Fe$_4$Pd$_3$Ni (I4/mmm), biaxially strained by -0.8% in the (001) plane / DFT-PBEsol / electronic density of states near the Fermi level (within about 0.2 eV) 0.637 states/eV per atom / spin polarisation in the vicinity of the Fermi level -49.13 % / largest single-site spin moment (m$_{max}$) 2.803 μ_B / strain energy per atom 1.642 meV per atom / mean in-plane stress σ$_∥$ (positive = tensile) -2.362 GPa
K$_2$NiCl$_4$ (I4/mmm) / MS0 (remark: doubtful: the run may have ended in a false, metastable or unconverged electronic or spin state) / electronic density of states near the Fermi level (within about 0.2 eV) 0.122 states/eV per atom / spin polarisation in the vicinity of the Fermi level 19.71 % / largest single-site spin moment (m$_{max}$) 0.424 μ_B
HfVMo$_2$N$_4$ (P3m1), biaxially strained by +0.5% in the (0001) plane / DFT-PBEsol (remark: doubtful: the average over energy may be far from the value at the Fermi level itself, and can even change the other way) / electronic density of states near the Fermi level (within about 0.2 eV) 0.450 states/eV per atom
Pt3Al (Pm-3m), +1.6% biaxial strain in the (110) plane / DFT-r2SCAN / electronic density of states near the Fermi level (within about 0.2 eV) 0.667 states/eV per atom / mean magnitude of the group velocity on the Fermi surface 3.958 10⁵ m/s / strain energy per atom 9.835 meV per atom / mean in-plane stress σ$_∥$ (positive = tensile) 6.433 GPa